First-principles data

Compound & Space group & Case & Method & Remark & Result \\
\hline
orthorhombic Cu$_3$S$_2$Te$_2$V & Cmm2, no. 35 & neutral copper antisite on the sulfur site (Cu$_\text{S}$), 32-atom supercell, elemental reference states & HSE06 hybrid DFT & doubtful: it includes the strain energy of another functional's geometry & defect formation energy 3.66 eV \\
orthorhombic Ag$_5$BiSc$_6$ & Immm, no. 71 & neutral missing scandium atom (v$_\text{Sc}$) (next to 7 Ag, 1 Bi and 6 Sc), supercell size: 24 atoms & r2SCAN meta-GGA & - & density of electronic states g(E) within roughly 0.4 eV on either side of the Fermi level 0.791 states/eV per atom \\